Computed values

| Compound | Symmetry | System | Theory | Shortest distance from W to the nearest W [Å] | Shortest distance from W to the nearest Ti [Å] | Shortest distance from W to the nearest N [Å] | Shortest distance from Ti to the nearest Ti [Å] | Shortest distance from Ti to the nearest N [Å] | Shortest distance from N to the nearest N [Å] |
|---|---|---|---|---|---|---|---|---|---|
| N1 Ti1 | Fm-3m, No. 225 | random substitution of titanium by tungsten, Ti-site fraction 24%, overall site fraction 12.0/100 | PBEsol | 2.62 | 2.66 | 2.06 | 2.84 | 1.98 | 2.77 |